Computed values

| crystal | space group | case | theory | remark | result |
|---|---|---|---|---|---|
| α-GaN | - | vacancy-F pair (VGa–FN), charge 0, spin 1/2, about C1 symmetry, nucleus: N with 4 Ga at 1.94 to 1.96 Å, 2.98 Å from the atom with the most spin | DD-PBE0 on HSE06 geometries | - | a<sub>iso</sub>(¹⁴N) 4.21 MHz; axial part b of the ¹⁴N hyperfine interaction (A∥ = a<sub>iso</sub> + 2b) 2.00 MHz; ¹⁴N NQCC 0.07 MHz; N↑ − N↓ in the atom's Voronoi cell 0.035 electrons |
| wurtzite AlN | - | H-O pair (H<sub>i</sub>–O<sub>N</sub>), charge +1, spin 1/2, about Cs symmetry, nucleus: N with 4 Al at 1.89 to 1.92 Å and 1 H at 2.14 Å, 2.14 Å from the atom with the most spin | DD-PBE0 on HSE06 geometries | this charge is never the stable one | a<sub>iso</sub>(¹⁴N) 8.67 MHz; axial part b of the ¹⁴N hyperfine interaction (A∥ = a<sub>iso</sub> + 2b) 2.94 MHz; ¹⁴N NQCC 0.21 MHz; N↑ − N↓ in the atom's Voronoi cell 0.051 electrons |
| β-Si<sub>3</sub>N<sub>4</sub> | - | vacancy-Si pair (VN–SiN), charge -1, spin 1/2, on the N site with 3 Si at a mean 1.74 Å and the N site with 3 Si at a mean 1.74 Å, about C1 symmetry, nucleus: N with 3 Si at 1.72 to 1.77 Å, 1.77 Å from the atom with the most spin | DD-PBE0 on HSE06 geometries | this charge is never the stable one | a<sub>iso</sub>(¹⁴N) 18.1 MHz; axial part b of the ¹⁴N hyperfine interaction (A∥ = a<sub>iso</sub> + 2b) 3.24 MHz; ¹⁴N NQCC -2.19 MHz; N↑ − N↓ in the atom's Voronoi cell 0.067 electrons |
| Si<sub>2</sub>N<sub>2</sub>O | Cmc2<sub>1</sub>, orthorhombic | vacant Si site (VSi), charge +1, spin 1/2, about C1 symmetry, nucleus: N with 3 Si at 1.72 Å, 2.77 Å from the atom with the most spin | PBEsol on HSE06 geometries | the state is in doubt | a<sub>iso</sub>(¹⁴N) -0.02 MHz; axial part b of the ¹⁴N hyperfine interaction (A∥ = a<sub>iso</sub> + 2b) 1.51 MHz; ¹⁴N NQCC -1.74 MHz; N↑ − N↓ in the atom's Voronoi cell 0.027 electrons |
| α-quartz SiO<sub>2</sub> | - | N-Al pair (NO–AlSi), charge 0, spin 1, about C1 symmetry, nucleus: N with 1 Si at 1.77 Å and 1 Al at 1.93 Å, part of the defect and with the most spin | HSE | - | a<sub>iso</sub>(¹⁴N) 22.2 MHz; axial part b of the ¹⁴N hyperfine interaction (A∥ = a<sub>iso</sub> + 2b) -22.0 MHz; ¹⁴N NQCC -5.31 MHz; η 0.01; N↑ − N↓ in the atom's Voronoi cell 1.801 electrons; N<sub>s</sub>↑ − N<sub>s</sub>↓ in the atom's PAW sphere 0.039 electrons |
| zinc-blende BN | - | nitrogen–boron divacancy (VN–VB), charge -1, spin 1/2, about Cs symmetry, nucleus: N with 4 B at 1.56 to 1.59 Å, 2.45 Å from the atom with the most spin, mean of 2 alike | r²SCAN on HSE06 geometries | in a test radical the isotropic part was over 25% off the all-electron value | a<sub>iso</sub>(¹⁴N) 7.88 MHz; axial part b of the ¹⁴N hyperfine interaction (A∥ = a<sub>iso</sub> + 2b) 2.45 MHz |
| indium gallium zinc oxide (InGaZnO<sub>4</sub>) | P2/m, monoclinic | N-on-O substitution (NO), Ga and Zn ordered in rows, charge +1, spin 1, on the O site with 2 Ga and 2 Zn at a mean 1.99 Å, about Cs symmetry, nucleus: N with 1 Ga at 1.95 Å and 2 Zn at 2.04 to 2.05 Å, part of the defect and with the most spin | PBEsol on HSE06 geometries | this charge is never the stable one | a<sub>iso</sub>(¹⁴N) 15.7 MHz; axial part b of the ¹⁴N hyperfine interaction (A∥ = a<sub>iso</sub> + 2b) -14.9 MHz; ¹⁴N NQCC -3.72 MHz; N↑ − N↓ in the atom's Voronoi cell 1.248 electrons |
| 4H-SiC | - | N-As pair (N<sub>i</sub>–As<sub>Si</sub>), 4H polytype, charge +1, spin 1/2, on the quasi-cubic site of Si, about C1 symmetry, nucleus: N with 1 C at 1.35 Å and 2 Si at 1.70 to 1.72 Å, part of the defect, 1.35 Å from the atom with the most spin | r²SCAN on HSE06 geometries | in a test radical the isotropic part was over 25% off the all-electron value | a<sub>iso</sub>(¹⁴N) 2.52 MHz; axial part b of the ¹⁴N hyperfine interaction (A∥ = a<sub>iso</sub> + 2b) 4.87 MHz |